## Cd2Be2S3Se in Amm2
DFT-r2SCAN results
hole effective mass mh* harmonically averaged over directions: 0.460 m_0
highest Gamma-point phonon wavenumber of the calculated cell: 526.4 1/cm

## In2Ga3AlP2As4 in P1
rSCAN results
remark: doubtful: it includes the strain energy of another functional's geometry
ΔHf: -0.45 eV atom⁻¹

## ordered W0.5Mo0.5Ru in P4/mmm
DFT (LDA) results
remark: without LO-TO splitting
highest-frequency Γ mode without LO–TO splitting: 220 1/cm

## Ba3B2Ti3O12 in P-62m, +0.8% biaxial strain in the (0001) plane
DFT-r2SCAN results
frequency of the lowest Γ-point optical mode (negative values denote imaginary frequencies): -111.9 1/cm
average high-frequency dielectric constant: 4.565
zero-frequency electronic refractive index (directional average): 2.136
linear birefringence (e-ray index minus o-ray index): 0.173

## Ta3W5 in P4/mmm
DFT-HSE06 results
volume: 16.5 Å³ per atom

## In3GaAsBi3 in R3m, on the lattice of In3GaAsSb3
BLYP results
calculated energy band gap: 0.00 eV

## BaPtZnAl2 in I4mm
HSEsol+SOC results
calculated energy band gap: 0.00 eV

## ordered Mg0.5Cd0.5S in R-3m
DFT-PBEsol results
remark: without LO-TO splitting
highest-frequency Γ mode without LO–TO splitting: 388 1/cm

## NbRuMo2 in F-43m
DFT (LDA) results
remark: doubtful
mean magnitude of the group velocity on the Fermi surface: 3.352 10⁵ m/s

## CaSn2 in Cmcm
MACE-MPA-0 (machine-learned potential) results
frequency of the lowest Γ-point optical mode (negative values denote imaginary frequencies): 26.24 1/cm

## ordered FeAl1.5Ga0.5 in C2, +0.5% biaxial strain in the (001) plane
MN15 results
calculated direct band gap: 2.675 eV

## ordered ZnSi0.75Ge0.25N2 in P1
DFT-PBEsol results
volume: 10.5 Å³ per atom